DFT results

Q: What does PBEsol give for a neutral Sn interstitial in AuSn$_{2}$ (Fm-3m) (24-atom supercell)?
A: The greatest distance moved by any host atom is 0.119 Å.